compound	symmetry	case	method	remark	result	experiment
orthorhombic IrNiRe₂	Cmcm, orthorhombic	-	DFT-r2SCAN	-	ΔH_f -0.1 eV per atom	-
trigonal chromium(II) iodide	P-31m, trigonal	-	r2SCAN+rVV10	-	ΔH_f -0.5 eV per atom	CrI2 (Cmcm): formation enthalpy = -0.5421 eV/atom (298.15 K)
monoclinic nickel hydroxide	Cm, monoclinic	-	a study of an altermagnet's splitting in HSE06 (with r2SCAN+U+rVV10's k-mesh correction)	from a coarse k-mesh	average altermagnetic splitting ⟨ΔE⟩ from HSE06 0.051 eV	-
monoclinic Ag₃KS₂	C2/m, monoclinic	-	r2SCAN+rVV10	-	ΔH_f -0.5 eV per atom	-
orthorhombic CrLiO₄Tc	Cmc2₁, orthorhombic	transition: Néel	r2SCAN+U fit to orders	-	Néel temperature in the mean-field approximation from a fit to the energies of magnetic configurations 402 K; Curie-Weiss temperature from energy mapping -471 K; magnon bandwidth from energy mapping 99 meV; spin-wave velocity (total-energy mapping) 1.0 km/s	-
imiterite (Ag2HgS2)	P21/c	-	DFT-HSE06	-	theoretical E_g (direct) 1.44 eV	-
trigonal Li₅O₃Tl	P3m1, trigonal	-	r2SCANh	-	theoretical E_g 2.2 eV	-
VSi	I41/amd	-	DFT-PBE	-	volume per atom 13 Å³/atom	-